DFT results

Formula, Case, Theory, Remark, Segregation energy vs. lowest-energy bulk site in Ru (E_seg < 0: bound) [eV]
N guest atom in an interstitial hole of the asymmetric 70° (10 -6 -4 1)/(8 -6 -2 -9) grain boundary of A3 (hcp) Ru, "site ranked 92 of 130 from the most stable by a learned potential, 0.99 solute atoms per nm²", PBEsol, not checked against measurements, -0.43